non-crystalline SiO2 with 4.1 surface OH groups per square nanometer, reaction O-[C4H12NSi]* + Ru(EtCp)2 → O-Ru(EtCp)* + [C4H12NSi]EtCp (Ru(EtCp)2 = bis(ethylcyclopentadienyl)ruthenium) at a full inhibitor layer of bis(dimethylamino)dimethylsilane (bound by SiMe2(NMe2)2 + H* → SiC4H12N* + C2H7N; 2.1 per nm²), less one molecule per cell,, 1.45 nm² cell
functional: r2SCAN+rVV10
remark: not checked against measurements; a higher saddle may lie on the way; an unconfirmed saddle; one patch of a glass that a learned potential made; the reference layer relaxed to a lower form; the slab has a lower form
transition-state level, with the zero of energy at the separated reactants: 2.99 eV
activation energy E_a referenced to the adsorbed state: 3.96 eV

amorphous Si3N4 film surface with NH2 and NH site densities of 4.3 and 4.3 nm⁻², respectively, reaction N-H* + Hf(NMe2)4 → N-Hf(NMe2)3* + HNMe2 (Hf(NMe2)4 = tetrakis(dimethylamido)hafnium) at a full inhibitor layer of butylamine (bound by BuNH2 → C4H11N*; 1.7 per nm²), less one molecule per cell,, 1.16 nm² cell
functional: rev-vdW-DF2//r2SCAN+rVV10
remark: not checked against measurements; its edge-sharing tetrahedra may be unusually reactive; one patch of a glass that a learned potential made; the slab has a lower form
transition-state level, with the zero of energy at the separated reactants: -0.85 eV
activation energy E_a referenced to the adsorbed state: 0.35 eV
inhibitor-induced shift in transition-state energy (inhibited minus uninhibited surface, each at its best site): -0.21 eV
energy change of reaction from isolated reactants to adsorbed products: -0.89 eV
reaction energy to the fully separated products, referenced to the separated reactants: -1.15 eV

non-crystalline Al2O3 with 7.2 surface OH groups per square nanometer, reaction O-H* + MoO2Cl2 → O-MoO2Cl* + HCl at a full inhibitor layer of acetic acid (bound by AcOH + OH* → C2H3O2* + H2O; 5.4 per nm²), less one molecule per cell,, 1.11 nm² cell
functional: HSE06-D3(BJ)//r2SCAN+rVV10
remark: not checked against measurements; one patch of a glass that a learned potential made; the reference layer relaxed to a lower form; the slab has a lower form
transition-state level, with the zero of energy at the separated reactants: 0.12 eV
activation energy E_a referenced to the adsorbed state: 1.35 eV
energy change of reaction from isolated reactants to adsorbed products: -0.42 eV
reaction energy to the fully separated products, referenced to the separated reactants: -0.03 eV

bare (110) face of tungsten, reaction [C4H12NSi]* + Hf(NMe2)4 → NMe2* + [C4H12NSi]Hf(NMe2)3* (Hf(NMe2)4 = tetrakis(dimethylamido)hafnium) at a full inhibitor layer of bis(dimethylamino)dimethylsilane (bound by SiMe2(NMe2)2 → SiC4H12N* + C2H6N*; 1.3 per nm²), 1.48 nm² cell
functional: r2SCAN+rVV10
remark: not checked against measurements; from a constrained structure, not a true saddle
transition-state level, with the zero of energy at the separated reactants: 2.26 eV
activation energy E_a referenced to the adsorbed state: 3.03 eV

bare Ru(0001), reaction HfI4 → HfI3* + I* at a full inhibitor layer of (dimethylamino)trimethylsilane (bound by SiMe3(NMe2) → SiC5H14N* + ½ H2; 1.9 per nm²), 1.57 nm² cell
functional: optB88-vdW//r2SCAN+rVV10
remark: not checked against measurements; from a constrained structure, not a true saddle; the inhibitors move aside, over an unknown barrier; the top may be a constrained point on the way into the layer
transition-state level, with the zero of energy at the separated reactants: -0.48 eV
inhibitor-induced shift in transition-state energy (inhibited minus uninhibited surface, each at its best site): 4.16 eV